Simulation summary

TbFe4Al8 (space group I4/mmm) by r2SCAN meta-GGA => absorptive part of the interband relative permittivity at 3 eV 16, absorptive part of the interband relative permittivity at 5 eV 12
GeLaNi2 (space group P63/mmc) by r2SCAN meta-GGA => absorptive part of the interband relative permittivity at 0.5 eV 47, absorptive part of the interband relative permittivity at 0.75 eV 36, absorptive part of the interband relative permittivity at 1 eV 17, absorptive part of the interband relative permittivity at 1.25 eV 15, absorptive part of the interband relative permittivity at 1.5 eV 16, absorptive part of the interband relative permittivity at 2 eV 13
BaPdPtGa5 (space group Imm2) by r2SCAN meta-GGA => absorptive part of the interband relative permittivity at 3 eV 9.3, absorptive part of the interband relative permittivity at 5 eV 6.9
CaHfMg14 (space group P4/mmm) by r2SCAN meta-GGA => absorptive part of the interband relative permittivity at 0.5 eV 115, absorptive part of the interband relative permittivity at 0.75 eV 85, absorptive part of the interband relative permittivity at 1 eV 65, absorptive part of the interband relative permittivity at 1.25 eV 45, absorptive part of the interband relative permittivity at 1.5 eV 36, absorptive part of the interband relative permittivity at 2 eV 18
CaMg5Ag2 (space group Immm) by r2SCAN meta-GGA => absorptive part of the interband relative permittivity at 0.5 eV 105, absorptive part of the interband relative permittivity at 0.75 eV 62, absorptive part of the interband relative permittivity at 1 eV 26, absorptive part of the interband relative permittivity at 1.25 eV 15, absorptive part of the interband relative permittivity at 1.5 eV 13, absorptive part of the interband relative permittivity at 2 eV 9.0
MgPd6Pt5 (space group Cmmm) by r2SCAN meta-GGA => absorptive part of the interband relative permittivity at 3 eV 11, absorptive part of the interband relative permittivity at 5 eV 4.6
Ga3RuZr3 (space group C2/m) by r2SCAN meta-GGA => absorptive part of the interband relative permittivity at 3 eV 13, absorptive part of the interband relative permittivity at 5 eV 8.4
zinc germanium arsenide (space group R3m) by r2SCAN meta-GGA => absorptive part of the interband relative permittivity at 0.5 eV 9.0, absorptive part of the interband relative permittivity at 0.75 eV 6.4, absorptive part of the interband relative permittivity at 1 eV 7.8, absorptive part of the interband relative permittivity at 1.25 eV 7.0, absorptive part of the interband relative permittivity at 1.5 eV 7.9, absorptive part of the interband relative permittivity at 2 eV 5.2
In5Zr (space group P4/mmm) by r2SCAN meta-GGA => absorptive part of the interband relative permittivity at 0.5 eV 113, absorptive part of the interband relative permittivity at 0.75 eV 81, absorptive part of the interband relative permittivity at 1 eV 68, absorptive part of the interband relative permittivity at 1.25 eV 59, absorptive part of the interband relative permittivity at 1.5 eV 56, absorptive part of the interband relative permittivity at 2 eV 36
Al2Ge2Ra3 (space group Immm) by r2SCAN meta-GGA => absorptive part of the interband relative permittivity at 3 eV 13, absorptive part of the interband relative permittivity at 5 eV 5.2
AgPdRh2Sc4 (space group R-3m) by r2SCAN meta-GGA => absorptive part of the interband relative permittivity at 0.5 eV 88, absorptive part of the interband relative permittivity at 0.75 eV 37, absorptive part of the interband relative permittivity at 1 eV 22, absorptive part of the interband relative permittivity at 1.25 eV 12, absorptive part of the interband relative permittivity at 1.5 eV 9.1, absorptive part of the interband relative permittivity at 2 eV 9.1
In2Rh3Ti2 (space group R-3m) by r2SCAN meta-GGA => absorptive part of the interband relative permittivity at 3 eV 24, absorptive part of the interband relative permittivity at 5 eV 9.2
PrNiP (space group P63/mmc) by r2SCAN meta-GGA => absorptive part of the interband relative permittivity at 0.5 eV 23, absorptive part of the interband relative permittivity at 0.75 eV 21, absorptive part of the interband relative permittivity at 1 eV 22, absorptive part of the interband relative permittivity at 1.25 eV 22, absorptive part of the interband relative permittivity at 1.5 eV 14, absorptive part of the interband relative permittivity at 2 eV 10
ordered Sc3.5In1.5N (space group Cmmm) by r2SCAN meta-GGA => absorptive part of the interband relative permittivity at 3 eV 14, absorptive part of the interband relative permittivity at 5 eV 9.1
As4Nb5Ni4 (space group I4/m) by r2SCAN meta-GGA => absorptive part of the interband relative permittivity at 3 eV 16, absorptive part of the interband relative permittivity at 5 eV 10
Al4Cu15Zn (space group P4/mmm) by r2SCAN meta-GGA => absorptive part of the interband relative permittivity at 3 eV 12, absorptive part of the interband relative permittivity at 5 eV 6.5
Fe7Pt (space group Im-3m) by r2SCAN meta-GGA => absorptive part of the interband relative permittivity at 3 eV 14, absorptive part of the interband relative permittivity at 5 eV 4.6
Ba2Si7Sr3 (space group P-62m) by r2SCAN meta-GGA => absorptive part of the interband relative permittivity at 0.5 eV 20, absorptive part of the interband relative permittivity at 0.75 eV 15, absorptive part of the interband relative permittivity at 1 eV 9.6, absorptive part of the interband relative permittivity at 1.25 eV 12, absorptive part of the interband relative permittivity at 1.5 eV 11, absorptive part of the interband relative permittivity at 2 eV 8.8
HfPt5Zn4 (space group P4/mmm) by r2SCAN meta-GGA => absorptive part of the interband relative permittivity at 3 eV 8.8, absorptive part of the interband relative permittivity at 5 eV 8.6
AuHf2Zn16 (space group R3m) by r2SCAN meta-GGA => absorptive part of the interband relative permittivity at 0.5 eV 73, absorptive part of the interband relative permittivity at 0.75 eV 53, absorptive part of the interband relative permittivity at 1 eV 38, absorptive part of the interband relative permittivity at 1.25 eV 29, absorptive part of the interband relative permittivity at 1.5 eV 25, absorptive part of the interband relative permittivity at 2 eV 27
Au5InLa (space group I-4m2) by r2SCAN meta-GGA => absorptive part of the interband relative permittivity at 3 eV 12, absorptive part of the interband relative permittivity at 5 eV 6.3
Hf6CuZn5 (space group Immm) by r2SCAN meta-GGA => absorptive part of the interband relative permittivity at 0.5 eV 12, absorptive part of the interband relative permittivity at 0.75 eV 29, absorptive part of the interband relative permittivity at 1 eV 30, absorptive part of the interband relative permittivity at 1.25 eV 28, absorptive part of the interband relative permittivity at 1.5 eV 30, absorptive part of the interband relative permittivity at 2 eV 24
Y2Zn7In (space group P-4m2) by r2SCAN meta-GGA => absorptive part of the interband relative permittivity at 0.5 eV 46, absorptive part of the interband relative permittivity at 0.75 eV 39, absorptive part of the interband relative permittivity at 1 eV 28, absorptive part of the interband relative permittivity at 1.25 eV 21, absorptive part of the interband relative permittivity at 1.5 eV 12, absorptive part of the interband relative permittivity at 2 eV 11
NbCoAl5 (space group P4/mmm) by r2SCAN meta-GGA => absorptive part of the interband relative permittivity at 3 eV 12, absorptive part of the interband relative permittivity at 5 eV 14